Computed values

rVV10 predicts that an As-for-S substitution (As_S) (site 6 of 7) in ordered WVS3.5Se0.5 in P3m1, No. 156 (1 out of 21) has a density of states within about 0.4 eV of the Fermi energy of 0.316 states/eV per atom, a spin polarisation of the electronic states near the Fermi level of -6.04 %, a net spin magnetisation per cell of 4.354 μ_B and a largest local spin magnetic moment μ_spin of 0.776 μ_B.
r2SCAN gives a Ra-for-Rb substitution (Ra_Rb) (8-fold site) in Rb2HgGeSe4 in I-4, No. 82 (1 out of 8) a substitution energy E_sub of -1.00 eV.